First-principles data

We ran PET-OMat-S (machine-learned potential) on Ni3CoB4 in Pm, monoclinic and found that its bulk modulus is 267 GPa.
When FeCoMn2 in Fm-3m, cubic is calculated with PBEsol, the density of states within about 0.2 eV of the Fermi level is 0.989 states/eV per atom, the mean Fermi velocity is 2.676 10⁵ m/s, the spin polarisation near the Fermi level is 76.04 % and the largest spin moment on one atom is 2.275 μB.
We ran PBE on Cd4ZnSe5 in Imm2, orthorhombic (remark: doubtful) and found that its mean electronic relative permittivity is 7.906.
When VSeO4 in P21/c, monoclinic (ferromagnetic) is calculated with r2SCAN, the net magnetic moment is 0.17 μB/atom.